* Ti₃AlIr₄Co₁₆ (P4̄3m): revTPSS (remark: doubtful: it includes the strain energy of another functional's geometry) TiIrCo₄–AlIrCo₄ mixing energy (F4̄3m endmembers as reference) 1.678 meV/atom